Within r2SCAN meta-GGA, RhPt8 (space group I4/mmm) (+0.75% uniaxial strain along [001]) is found to have a density of states within about 0.2 eV of the Fermi level of 1.816 states/eV per atom, an energy relative to the unstrained cell of 0.445 meV/atom and a uniaxial stress, positive in tension of 1.144 GPa. YRh2P2 (space group P4/nmm) was studied in TPSS, where its density of states within about 0.2 eV of the Fermi level equals 0.490 states/eV per atom.